DFT-r2SCAN run on Y2CdIn in Fm-3m, (331) surface finished: work function = 3.57 eV
DFT-r2SCAN run on sigma-phase Ta11Al4 (100) finished: work function = 4.46 eV
r2SCAN+rVV10 run on Sc5 Te8 (11-1) in C2/m finished: work function = 5.47 eV
r2SCAN+rVV10 run on In1 Se1 Y2 (101) in Cmcm finished: work function = 3.51 eV
r2SCAN+rVV10 run on EuZn2Sn2 in P4/nmm, (101) surface finished: work function = 3.27 eV
DFT-r2SCAN run on Ga2 Ru1 Sc1 (001) in P21/m finished: work function = 3.56 eV
DFT-r2SCAN run on C2 Mo1 Ti1 (10-14) in R-3m finished: work function = 3.88 eV
DFT-r2SCAN run on C1 Ga2 Ti6 (10-10) in P-3m1 finished: work function = 4.21 eV
DFT-r2SCAN run on ZrTiN in Pmmn, (001) surface finished: work function = 3.51 eV
DFT-r2SCAN run on C2 U1 W1 (103) in Pnma finished: work function = 3.79 eV
DFT-r2SCAN run on Cu1 Ge1 Zr4 (001) in P4/mcc finished: work function = 4.14 eV
DFT-r2SCAN run on Ge2 Ni1 Zr2 (001) in C2/m, spin-restricted finished: work function = 4.59 eV
DFT-r2SCAN run on Ir1 Ta4 (211) in I4/m finished: work function = 3.70 eV
DFT-r2SCAN run on BaPt2SnSb in P21/m, (11-2) surface finished: work function = 3.63 eV
DFT-r2SCAN run on N4 Sc3 Ti1 (01-18) in R-3m finished: work function = 2.56 eV
DFT-r2SCAN run on Rh3 W1 (10-10) in P63/mmc finished: work function = 4.85 eV
rev-vdW-DF2 run on In2 Se4 Y1 (0001) in R-3m finished: work function = 4.39 eV
DFT-r2SCAN run on Ge4 Sc2 Zr3 (001) in P21/c finished: work function = 3.59 eV
DFT-r2SCAN run on Gd1 Ge2 Li1 Zn2 (0001) in P63/mmc finished: work function = 3.47 eV
r2SCAN+rVV10 run on antiperovskite La3AlN (110) finished: work function = 2.29 eV
DFT-r2SCAN run on MoTc2B in Cmcm, (112) surface finished: work function = 4.86 eV
DFT-r2SCAN run on Co1 Fe4 (100) in I4/mmm finished: work function = 3.75 eV
DFT-r2SCAN run on Co4 Ge3 Ti1 (101) in P4/mmm finished: work function = 3.89 eV
r2SCAN+rVV10 run on Li2TaO3 in Immm, (105) surface finished: work function = 1.72 eV
DFT-r2SCAN run on Pd2 Si2 Y1 (102) in I4/mmm finished: work function = 3.93 eV
DFT-r2SCAN run on Ta3Ga2 in P4/mbm, (221) surface finished: work function = 4.53 eV
DFT-r2SCAN run on Nb2SnB in P63/mmc, (10-10) surface finished: work function = 4.13 eV
DFT-r2SCAN run on gamma''-NbNi3 (111) in I4/mmm, spin-restricted finished: work function = 4.40 eV
DFT-PBEsol run on Ga1 O1 Ti2 (10-10) in P63/mmc finished: work function = 3.54 eV
DFT-r2SCAN run on Ga1 La3 Ni3 (021) in Cmcm, spin-restricted finished: work function = 2.55 eV
r2SCAN+rVV10 run on Cu1 Pt2 Ti1 (112) in I4/mmm finished: work function = 4.91 eV
DFT-r2SCAN run on Ag6 F12 Tc1 (21-31) in R-3 finished: work function = 6.48 eV